Computed values

formula	space group	case	theory	remark	result	measured
cubic Ag3Ga	Pm-3m	-	DFT (r2SCAN)	-	calculated density 9.634 g/cc; mean nearest-neighbour (NN) spacing 2.883 Å; cell length a 4.077 Å; mean distance between the gallium site and the 12 closest atoms 2.883 Å	-
rhombohedral Al2SeS	R3m	-	r²SCAN+D3(BJ)	-	calculated density 2.951 g/cc; mean nearest-neighbour (NN) spacing 2.373 Å; cell length a 3.647 Å; lattice constant c 24.18 Å; mean distance between the aluminum site and the 4 closest atoms 2.423 Å	-
TaNb2MoC4	P1	Cm order	DFT (r2SCAN)	-	calculated density 9.625 g/cc; mean nearest-neighbour (NN) spacing 2.194 Å	-
cubic Ag3TlZrS4	P-43m	+0.5% biaxial strain in the (001) plane	hybrid DFT (HSE06)	-	calculated density 4.906 g/cc; mean nearest-neighbour (NN) spacing 2.560 Å; shortest Ag–X distance (X in the first shell) 2.641 Å; largest Ag–ligand distance in the first coordination shell 2.649 Å; lattice strain perpendicular to the (001) planes -0.375 %	-
orthorhombic Ta5Fe	Cmmm	spins alternating (010) planes	DFT (r2SCAN)	-	calculated density 15.74 g/cc; mean nearest-neighbour (NN) spacing 2.731 Å	-
orthorhombic Cu2TiSe2Te	Imm2	-	DFT (r2SCAN)	-	calculated density 5.448 g/cc; mean nearest-neighbour (NN) spacing 2.431 Å; cell length a 4.060 Å; b lattice parameter 11.87 Å; lattice constant c 5.827 Å; mean distance between the titanium site and the 4 closest atoms 2.530 Å	-
rock-salt MgS	Fm-3m	-	DFT (r2SCAN)	-	calculated density 2.671 g/cc; mean nearest-neighbour (NN) spacing 2.597 Å; cell length a 5.195 Å; mean distance between the magnesium site and the 6 closest atoms 2.597 Å	density 2.68 g/cm³ (cubic, theoretical density), a = 5.19 Å (NaCl, 298 K)
monoclinic MnCo4Pt	P2/m	-	DFT (r2SCAN)	-	calculated density 10.93 g/cc; mean nearest-neighbour (NN) spacing 2.475 Å; cell length a 4.395 Å; b lattice parameter 2.668 Å; lattice constant c 6.297 Å; β angle of the conventional unit cell 92.56 degrees	-
monoclinic MnRuSi2	P2_1	-	DFT (r2SCAN)	-	calculated density 6.908 g/cc; mean nearest-neighbour (NN) spacing 2.380 Å; cell length a 4.649 Å; b lattice parameter 4.708 Å; lattice constant c 4.662 Å; β angle of the conventional unit cell 91.11 degrees	-
C16H11BrO	P1	-	HSE06+D3	-	calculated density 1.614 g/cc; mean nearest-neighbour (NN) spacing 1.173 Å; cell length a 3.971 Å; b lattice parameter 6.491 Å; lattice constant c 12.45 Å; average first-shell bond length around the Br site 1.884 Å	-
tetragonal Ta5Cr4Ni	P4/mmm	-	DFT (r2SCAN)	-	calculated density 13.34 g/cc; mean nearest-neighbour (NN) spacing 2.651 Å; cell length a 3.096 Å; lattice constant c 15.21 Å; mean distance between the chromium site and the 8 closest atoms 2.665 Å	-
monoclinic HfGe3O8	Cc	-	hybrid DFT (HSE06)	-	calculated density 7.370 g/cc; mean nearest-neighbour (NN) spacing 1.858 Å; cell length a 8.998 Å; b lattice parameter 9.768 Å; lattice constant c 7.008 Å; β angle of the conventional unit cell 129.9 degrees	-
cubic Zr2MnS4	Fd-3m	spins alternating (001) planes	DFT (PBEsol)	-	calculated density 4.321 g/cc; mean nearest-neighbour (NN) spacing 2.372 Å	-
orthorhombic KCaTa2O6	Cmmm	-	DFT (r2SCAN)	-	calculated density 7.024 g/cc; mean nearest-neighbour (NN) spacing 2.136 Å; cell length a 7.936 Å; b lattice parameter 8.006 Å; lattice constant c 3.997 Å; mean distance between the tantalum site and the 6 closest atoms 2.002 Å	-
hexagonal Ag2PbGeO4	P-6m2	-	DFT (r2SCAN)	-	calculated density 7.299 g/cc; mean nearest-neighbour (NN) spacing 2.080 Å; cell length a 3.911 Å; lattice constant c 9.613 Å; mean distance between the germanium site and the 2 closest atoms 1.732 Å	-
orthorhombic Zr4Si4Te2SeS	Imm2	-	DFT (PBEsol)	-	calculated density 5.989 g/cc; mean nearest-neighbour (NN) spacing 2.681 Å	-
cubic RbCaRhF6	F-43m	-	hybrid DFT (HSE06)	-	calculated density 4.361 g/cc; mean nearest-neighbour (NN) spacing 2.155 Å; cell length a 8.050 Å; mean distance between the calcium site and the 12 closest atoms 2.847 Å	-
orthorhombic Ca4AgTiN2	Amm2	-	DFT (r2SCAN)	-	calculated density 3.273 g/cc; mean nearest-neighbour (NN) spacing 2.462 Å; cell length a 4.934 Å; b lattice parameter 3.472 Å; lattice constant c 20.38 Å; mean distance between the titanium site and the 2 closest atoms 2.720 Å	-
cubic CrMn2Pt	Fm-3m	-	DFT (r2SCAN)	doubtful	calculated density 9.663 g/cc; mean nearest-neighbour (NN) spacing 2.711 Å; cell length a 6.260 Å; mean distance between the platinum site and the 8 closest atoms 2.711 Å	-
PtCo2CuAl4	R-3m	-	DFT (r2SCAN)	-	calculated density 8.102 g/cc; mean nearest-neighbour (NN) spacing 2.492 Å; cell length a 4.122 Å; lattice constant c 20.25 Å; mean distance between the platinum site and the 8 closest atoms 2.558 Å	-
tetragonal Zr4GaB	P4/mcc	-	DFT (r2SCAN)	-	calculated density 6.682 g/cc; mean nearest-neighbour (NN) spacing 2.646 Å; cell length a 6.404 Å; lattice constant c 5.398 Å; mean distance between the zirconium site and the 2 closest atoms 2.636 Å	-
monoclinic LiCu7O4	C2/m	-	DFT (r2SCAN)	-	calculated density 5.612 g/cc; mean nearest-neighbour (NN) spacing 1.832 Å; cell length a 5.996 Å; b lattice parameter 6.015 Å; lattice constant c 8.464 Å; β angle of the conventional unit cell 90.77 degrees	-
tetragonal VRuCu2	P4/mmm	-	DFT (PBEsol)	-	calculated density 9.486 g/cc; mean nearest-neighbour (NN) spacing 2.455 Å; cell length a 3.471 Å; lattice constant c 4.054 Å; mean distance between the copper site and the 12 closest atoms 2.597 Å	-
rhombohedral BeZn4Se4Te	R3m	-	DFT (r2SCAN)	-	calculated density 5.222 g/cc; mean nearest-neighbour (NN) spacing 2.406 Å; cell length a 4.007 Å; lattice constant c 48.99 Å; mean distance between the beryllium site and the 4 closest atoms 2.398 Å	-